crystal & space group & system & theory & remark & result \\
\hline
RhSi (rhodium silicide) & Pnma, #62 & (101) facet, outer planes as cut: Rh2/Si/Si/Si at depths of 0.0/0.2/0.7/1.8 Å, axes: 5.6 × 3.1 × 6.4 Å & rev-vdW-DF2 & not checked against measurements & work function 4.78 eV \\
O adatom on W(110) & - & O areal density 1.8 nm⁻², minimum-energy site & rev-vdW-DF2 & - & vibrational frequency of O in the fixed host (lowest of three modes) 334 cm⁻¹; vibrational frequency of O in the fixed host (middle of three modes) 360 cm⁻¹; vibrational frequency of O in the fixed host (highest of three modes) 513 cm⁻¹ \\
beta-silicon nitride & - & rhodium interstitial defect ($\mathrm{Rh_{i}}$), lowest-energy configuration for each charge state & DD-r2SCAN & the supercell may bias an open shell's anisotropy; not checked against measurements & slope of the formation energy with tensile biaxial strain in the (001) plane (charge +1, Fermi level at the valence band top) -100 meV/%; slope of the formation energy with tensile strain under uniaxial stress along [100] (charge +1, Fermi level at the valence band top) -29 meV/% \\
RuAl (ruthenium aluminide) & Pm$\bar{3}$m, #221 & one N atom captured by the Al monovacancy, 1 Al and 4 Ru around N, with one Ru hop giving V_Ru + Ru_Al & r2SCAN & not checked against measurements; the lone vacancy reconstructs, with one Ru atom moved from its own site to a site of Al & binding energy of interstitial N to the vacancy (positive if they attract, without zero-point energy) 0.54 eV; binding energy of interstitial N to the vacancy (positive if they attract, with zero-point energy) 0.53 eV \\
clean Si(100)-p(2×2) with buckled dimers & - & band of the antisymmetric C-H stretch of CH3 bonded to C (mixed with the antisymmetric C-H stretch of CH3 bonded to N; 8 modes per cell) at the reacting site after the step Hf(NEtMe)4 → Hf(NEtMe)3* + NEtMe*, 1.2 nm² supercell & r2SCAN+rVV10 & the product may have lower forms & harmonic wavenumber of the band's lowest mode 3067 cm-1; harmonic wavenumber of the band's highest mode 3107 cm-1; harmonic wavenumber (as seen by a field normal to the surface) 3086 cm-1; harmonic wavenumber (as seen by a field parallel to the surface) 3081 cm-1 \\
chain-C6 adsorbed on Ni-terminated δ-Ni2Si(100) (axes b < a < c) & - & chain-C6: a chain of bare carbon atoms & r2SCAN+rVV10//rev-vdW-DF2 & the same calculation in rev-vdW-DF2 missed its lab check & formation energy (against CH4(g) and H2(g)) 12.41 eV \\
the gas-phase reaction Ti(NHMe)(NMe2)3 → TiH(NMe2)3 + HN=CH2 & - & - & PBE0-D3(BJ) & not checked against measurements & activation enthalpy at 298 K (one step) 215.6 kJ/mol; activation entropy at 298 K and 1 bar (one step) -21 J/(mol K) \\
InGaZnO$_{4}$ (IGZO) & P2/m, #10 & lithium-silicon pair ($\mathrm{Li_{Zn}}$–$\mathrm{Si_{Ga}}$), Ga and Zn ordered in rows, charge +1, spin 1/2, about C1 symmetry, nucleus: Ga with 5 O at 1.87 to 2.08 Å, 1.92 Å from the atom with the most spin & HSE06 & the isotropic part lacks core polarization & isotropic ⁶⁹Ga hyperfine coupling a -82.2 MHz; axial ⁶⁹Ga hyperfine coupling b (A∥ = a + 2b) -1.08 MHz \\